Within PBEsol, the GaAg2Li(110) surface (#225) (6.6 Å film) is found to have a surface energy of 0.96 J/m².

Within HSE06@PBE, the scheelite-type WBaO4(001) surface (9.7 Å film) is found to have an electron affinity of 1.90 eV.

Within HSE06@PBE, AgNa3O (#221) is found to have a theoretical band gap of 0.51 eV.

Within MS2, the Pb_Si (q = 0) defect in PbSiGe2 (#160) (28-atom cell) is found to have a density of states within about 0.4 eV of the Fermi level of 0.132 states/eV per atom.